Computed values

Within DFT (r2SCAN), Ga2Se5 in C2/c, No. 15 is found to have an effective electron mass m_n* in the direction of lowest mass of 0.24 mₑ, a heaviest principal electron mass of 6.62 mₑ, an energy separation to the next conduction band at the CBM of 0.01 eV, a smallest splitting between the lowest and next conduction bands near the conduction band minimum of 0.00 eV, an absolute CBM offset between spin channels of 0.00 eV and a smallest principal effective mass of holes of 0.58 mₑ.